First-principles data

Calculations on a neutral Sb-on-In antisite (site 1 of 6) in In6P2AsSb3 [Pm] (24-atom cell, from the pure elements) with N12 (remark: doubtful: it includes the strain energy of another functional's geometry) yield a formation energy of 1.10 eV.
With DFT (PBEsol), we obtain for a neutral Vac(Al) center (site 2 of 4) in trigonal ScAl2N3 [P3m1] (48-site supercell, all Δμ = 0 relative to the elemental phases) a formation energy of 8.83 eV.
Calculations on a neutral Vac(In) center in cubic ZrCoZnIn [F-43m] (32-site supercell, all Δμ = 0 relative to the elemental phases) with SOGGA (remark: doubtful: it includes the strain energy of another functional's geometry) yield a formation energy of 1.48 eV.
Calculations on a neutral Vac(Ge) center in tetragonal Pd2Ge [I4/mmm] (24-atom simulation cell, Pd-rich chemical potentials) with DFT (r2SCAN) yield a formation energy of 0.68 eV.
With MACE-MPA-0 (machine-learned potential), we obtain for a neutral Vac(Au) center (site 2 of 5) in tetragonal Au12AgZn3 [P4/mmm] (32-site supercell, all Δμ = 0 relative to the elemental phases) a formation energy of 0.44 eV.
With DFT (PBEsol), we obtain for a neutral Vac(Ni) center in trigonal Ni2ZnAl2 [P-3m1] (30-site supercell, all Δμ = 0 relative to the elemental phases) a formation energy of 1.56 eV.
Calculations on a neutral Nb(Ti) center in trigonal TiNb5Al2C4 [P-3m1] (48-site supercell, all Δμ = 0 relative to the elemental phases) with DFT (r2SCAN) yield a formation energy of 0.62 eV.
With PET-OMat-S (machine-learned potential), we obtain for a neutral Vac(Ti) center in cubic Ti3Ga2N [P4132] (24-site supercell, all Δμ = 0 relative to the elemental phases) a formation energy of 2.71 eV.
With BEEF-vdW, we obtain for a neutral Sn vacancy (site 2 of 2) in TiSn2PtSe8 [P3m1] (36-atom cell, from the pure elements) (remark: doubtful: it includes the strain energy of another functional's geometry) a formation energy of 3.38 eV.
Calculations on a neutral Li(i) center in monoclinic Ga6N3P2As [Pm] (24-site supercell, all Δμ = 0 relative to the elemental phases) with PET-OMAD-S (machine-learned potential) yield a formation energy of -0.31 eV.
Calculations on a neutral Vac(Zn) center in cubic TaRhCoZn [F-43m] (32-site supercell, all Δμ = 0 relative to the elemental phases) with SevenNet-0 (machine-learned potential) yield a formation energy of 1.39 eV.
Calculations on a neutral Vac(Ir) center in hexagonal IrCu3 [P63/mmc] (24-atom simulation cell, Cu-rich chemical potentials) with DFT (r2SCAN) yield a formation energy of 0.92 eV.
Calculations on a neutral Vac(Mg) center in trigonal ordered Mg0.25Cd0.25Hg0.5Se [P3m1] (32-site supercell, all Δμ = 0 relative to the elemental phases) with MACE-MPA-0 (machine-learned potential) yield a formation energy of 3.52 eV.
Calculations on a neutral Zn vacancy in SnZnSe2 [Pmmn] (32-atom cell, from the pure elements) with MACE-MPA-0 (machine-learned potential) yield a formation energy of 0.56 eV.
Calculations on a neutral Vac(S) center (site 1 of 3) in rhombohedral Pt2S3 [R-3m] (30-atom simulation cell, S-rich chemical potentials) with r²SCAN+D3(BJ)+SOC (remark: doubtful: it includes the strain energy of another functional's geometry) yield a formation energy of 2.41 eV.
Calculations on a neutral Zn(Mg) center in tetragonal Mg2ZnIn8 [P4/mmm] (33-site supercell, all Δμ = 0 relative to the elemental phases) with DFT (PBEsol) yield a formation energy of 0.60 eV.